Simulation summary

Ca2SiGeO6 in Fm-3m by HISS (remark: doubtful: the cell and its end members may not have kept one structure) → ΔH_mix relative to CaSiO3 (Pm-3m) and CaGeO3 (Pm-3m) 1.152 meV per atom